Calculated properties

the reaction (CH3)3CNH2* → (CH3)3CNH* + H* on Si-terminated TaSi2(10-12) / r2SCAN+rVV10//rev-vdW-DF2 (remark: the same calculation in rev-vdW-DF2 missed its lab check) / Ea from the adsorbed reactant: 0.98 eV / apparent activation barrier, referenced to the gas-phase reactant: -0.28 eV
cleavage of chlorine from surface-bound SiH3Cl, with SiH3 and Cl both staying adsorbed, on tetragonal MoSi2(112) terminated by silicon / rev-vdW-DF2 (remark: this method missed its lab check) / Ea from the adsorbed reactant: 0.34 eV / apparent activation barrier, referenced to the gas-phase reactant: 0.00 eV
CH3OH* → CH3O* + H* on the Si-terminated NiSi2(111) surface / rev-vdW-DF2 (remark: this method missed its lab check) / Ea from the adsorbed reactant: 0.42 eV / apparent activation barrier, referenced to the gas-phase reactant: -0.06 eV
dissociation of CHNH2* into CNH2* and H* on the Si-terminated HfSi(210) surface (lattice parameters b < c < a) / r2SCAN+rVV10//rev-vdW-DF2 (remark: the same calculation in rev-vdW-DF2 missed its lab check) / Ea from the adsorbed reactant: 1.20 eV
reaction Ni(CH3CH(CH2)NC(CH3)NCH(CH3)CH3)(iPr-amd)* → Ni(iPr-amd)* + CH3CH(CH2)NC(CH3)NCH(CH3)CH3* on Al/Ni-terminated NiAl(110), iPr-amd: N,N'-diisopropylacetamidinate / r2SCAN+rVV10//rev-vdW-DF2 (remark: the same calculation in rev-vdW-DF2 missed its lab check) / Ea from the adsorbed reactant: 0.26 eV
reaction Ir(MeCp)(chd)* → Ir(cyclo[CH2CHCHCHCHCH])(MeCp)* + H* on Ir(111) precovered with 5.6 NH per nm², 1.61 nm² cell, chd: 1,3-cyclohexadiene / r2SCAN+rVV10//rev-vdW-DF2 (remark: the same calculation in rev-vdW-DF2 missed its lab check on clean surfaces' barriers; the layer has a lower arrangement that the search missed; the search may have missed a lower arrangement of the layer) / Ea from the adsorbed reactant: 1.11 eV / apparent activation barrier, referenced to the gas-phase reactant: -0.10 eV
step with initial state cyclo[CCCH2CH2CCCHCH]* and final state CCH2CH2CCCHCHC* on Ru (0001) / r2SCAN+rVV10//rev-vdW-DF2 (remark: the same calculation in rev-vdW-DF2 missed its lab check) / Ea from the adsorbed reactant: 0.48 eV
cyclo[CH(SiI)CHCHCHCH](ads) → Cp(ads) + SiI(ads) on the mixed Ru/Si-terminated (110) surface of CsCl-structured RuSi / optB88-vdW//rev-vdW-DF2 (remark: the same calculation in rev-vdW-DF2 missed its lab check) / Ea from the adsorbed reactant: 0.76 eV